Computed values

With hybrid DFT (HSE06), we obtain for Ni(C) in cubic diamond (carbon) (charge state +2) (remark: from a small supercell, whose images affect the defect strongly) a Ni self-force constant (same in all directions) of 32.4 eV/Å².